crystal; symmetry; system; functional; result
HfTa2NbC3; R3m, #160; neutral point defect Nb_Ta (6-fold site), 28 atoms per supercell; DFT-PBE; "average outward relaxation of the first-neighbor shell around the defect 0.012 Å; maximum host-atom displacement 0.014 Å"
thortveitite-type Mg2As2O7; C2/m, #12; -; DFT-HSE06; theoretical smallest valence-to-conduction band gap at the same k-point 4.858 eV
PbSiS3; R3c; -; RPBE; "theoretical largest Eg near the Fermi energy 1.481 eV; theoretical HOMO-LUMO gap 1.481 eV"
Bi2Te3-type In2Te3; -; two-dimensional structure, N = 2 layers; PBE+D4; cleavage energy 0.5 J/m²